{"compound": "Bi2O2BrI", "space_group": "P4mm", "system": "sheet, 1 layer", "method": "HSE06+D3(BJ)", "remark": "doubtful", "CBM depth below vacuum [eV]": 4.71}
{"compound": "monoclinic Y2Ta2C3", "space_group": "C2/m, #12", "method": "OFR2", "remark": "doubtful: it includes the strain energy of another functional's geometry", "formation enthalpy [eV per atom]": -0.65}
{"compound": "orthorhombic Mg2CoRhSi", "space_group": "Pmc2_1, #26", "method": "r2SCAN meta-GGA", "average DOS within approximately ±0.4 eV of the Fermi level [states/eV per atom]": 0.468, "mixing enthalpy with respect to P4/mbm Mg2Co2Si and P4/mbm Mg2Rh2Si [meV atom⁻¹]": 0.476}
{"compound": "hexagonal ScPt3Al2(10-10)", "space_group": "P6_3/mmc, #194", "system": "film 7.4 angstroms in thickness", "method": "GAM", "vacuum work function [eV]": 4.35}
{"compound": "monoclinic MgSnSi2O6", "space_group": "C2/c, #15", "system": "neutral Mg-on-Sn antisite defect, pure-element reservoirs, 60-atom supercell", "method": "r2SCAN meta-GGA", "formation energy E_f [eV]": -2.91}
{"compound": "monoclinic KTaO3 (potassium tantalum oxide)", "space_group": "C2/m, #12", "system": "Ge substituting for Ta, on 1 of 6 sublattice sites", "method": "DFT (PBEsol)", "ΔE_sub [eV]": 6.55}
{"compound": "monoclinic TlGeF2Br", "space_group": "P2_1/m, #11", "method": "DFT-LDA", "electron effective mass m* [m₀]": 0.62}
{"compound": "tetragonal Zr2FePd(110)", "space_group": "P4/mmm, #123", "system": "film 9.0 angstroms in thickness", "method": "DFT (PBEsol)", "vacuum work function [eV]": 3.91}
{"compound": "tetragonal La4YGa5", "space_group": "P4/mmm, #123", "method": "HSE06 hybrid DFT", "calculated bandgap [eV]": 0.00}
{"compound": "monoclinic Ge3Bi2S6", "space_group": "Cm, #8", "system": "Cl substituting for S (site 3 of 6), on 1 of 18 sublattice sites", "method": "HSE06 hybrid DFT", "remark": "doubtful: it includes the strain energy of another functional's geometry", "ΔE_sub [eV]": -0.23}
{"compound": "Pd3In", "space_group": "Pmmn", "system": "Zn substituting for In, 1 in 8", "method": "HSE06 hybrid DFT", "ΔE_sub [eV]": 0.74}
{"compound": "Mg3BN3", "space_group": "P4/mmm", "system": "Si substituting for B, 1 in 8", "method": "DFT-LDA", "remark": "doubtful", "total spin magnetic moment of the cell [μ_B]": 0.012, "maximum spin magnetic moment on a single atom [μ_B]": 0.003}